First-principles data

According to HSE, the complex formed by Zn incorporated on the Al sublattice and Ga incorporated on the Al sublattice in aluminium nitride (charge 0, spin 1/2, about Cs symmetry, nucleus: Al with 4 N at 1.89 to 1.90 Å, 2.89 Å from the atom with the most spin) has a quadrupole coupling eQVzz/h of ²⁷Al of 1.42 MHz, a field-gradient asymmetry η of 0.18, a net spin on the atom (in its Voronoi cell) of -0.003 electrons, a net s spin on the atom (in its PAW sphere) of 0.001 electrons, a net p spin on the atom (in its PAW sphere) of -0.001 electrons and a net d spin on the atom (in its PAW sphere) of -0.001 electrons.